PBEsol predicts that Sc4Se3O4 [Amm2] has a ΔEf of -2.72 eV/atom.
HSE06 predicts that SrCu [#166] (-3% uniaxial strain along [0001]) (remark: without LO-TO splitting) has a maximum zone-center phonon frequency (no LO-TO splitting) of 158 1/cm.
PET-OMAD-S+D3(BJ) (machine-learned potential) gives AuCNS [#58] a highest Γ-point phonon frequency of the simulation cell of 2174 1/cm.
PET-OMat-S (machine-learned potential) gives RbCsHgTe [#216] a longitudinal sound speed in the polycrystalline material of 1.984 km s⁻¹, an isotropic aggregate VS of 1.156 km s⁻¹ and a θD from the mean sound velocity of 107.5 K.
r2SCAN predicts that Ni4Zn3Al [#139] (at 2.5 GPa) has a density of states N(E) averaged over approximately EF ± 0.2 eV of 0.336 states/eV per atom.
PBEsol predicts that ordered Mg0.2Hg0.2Zn0.6S [#160] has a lowest ω_opt(Γ) (< 0 if imaginary) of 28.45 1/cm.
PBEsol gives RbAg3Te2 [#164] (+1.6% biaxial strain in the (0001) plane) a lowest ω_opt(Γ) (< 0 if imaginary) of 41.95 1/cm, a direction-averaged optical dielectric constant of 6.009, an orientationally averaged refractive index in the long-wavelength limit of 2.451 and an optical birefringence (extraordinary minus ordinary) of -0.164.
HSE06 predicts that BaSnF6 [#166] (+1% uniaxial strain along [11-20]) has a cell volume per atom of 15.5 Å³/atom.
r²SCAN+SOC gives NiC2N2SeS [Cm] a largest atomic spin magnetic moment of 1.436 Bohr magnetons and a maximum absolute site-resolved orbital moment m_orb of 0.072 Bohr magnetons.
HSE06 predicts that RuNi2Si3 [#123] has a computed band-gap energy of 0.00 eV.
GW (G0W0 from HSE06) gives ordered Ga0.5Al0.5N [#10] a computed band-gap energy of 3.62 eV.
r2SCAN predicts that Cd3Be3Se4Te2 [P3m1] (remark: without LO-TO splitting) has a maximum zone-center phonon frequency (no LO-TO splitting) of 544 1/cm.
mBJ predicts that Hg2ZnSeTe2 [#44] (at 3 GPa) has a computed band-gap energy of 0.57 eV.
ωB97X predicts that ordered BaSe0.75Te0.25 [#139] has a computed Eg^dir of 6.874 eV.
SCAN gives Cu2GaBSe4 [#82] (remark: doubtful: it includes the strain energy of another functional's geometry) a ΔEf of -0.33 eV/atom.
PBEsol gives CdBe3S3Se [Pmm2] a computed Eg^dir of 2.543 eV.